- Ba2Fe2O5 (P4/mmm, #123), 90° spin spiral: r2SCAN (remark: doubtful) ΔE vs. the FM-start solution -100.3 meV per Fe atom
- Fe2Pt (Fd-3m, #227), two-up, two-down spin sequence: r2SCAN (remark: doubtful) ΔE vs. the FM-start solution 486.4 meV per Fe atom
- FePdSb (P4/nmm, #129), up-down-up-down spin configuration: HSE12 (remark: doubtful) ΔE vs. the FM-start solution 268.9 meV per Fe atom
- FeMoP2Sr (I-4m2, #119), uud state: HSE06 (remark: doubtful) ΔE vs. the FM-start solution 10.11 meV per Fe atom
- BFe (Pnma, #62), two-up, two-down spin sequence: r2SCAN (remark: doubtful) ΔE vs. the FM-start solution 145.0 meV per Fe atom
- YFe4Cu3O12 (Im-3), spins tetrahedral: AM05 (remark: doubtful) ΔE vs. the FM-start solution 56.56 meV per Fe atom
- TiFeN (P4/nmm), spins up-up-down-down: HSE06 (remark: doubtful) ΔE vs. the FM-start solution 419.3 meV per Fe atom
- AlFeRu2 (Fm-3m, #225), spin arrangement: tetrahedral: r2SCAN (remark: doubtful) ΔE vs. the FM-start solution 103.4 meV per Fe atom
- Fe2Te3Tl (Cmcm, #63), up-down-up-down spin configuration: r2SCAN (remark: doubtful) ΔE vs. the FM-start solution -87.04 meV per Fe atom
- Ruddlesden-Popper FeO4Sr2, 90° spin spiral: PBEsol (remark: doubtful) ΔE vs. the FM-start solution 89.43 meV per Fe atom
- FeIr2 (P-3m1, #164), 120° spin spiral: AM05 (remark: doubtful) ΔE vs. the FM-start solution -24.24 meV per Fe atom
- As2FeV (Pmc21, #26), up-down-up-down spin configuration: HSE06 (remark: doubtful) ΔE vs. the FM-start solution -131.3 meV per Fe atom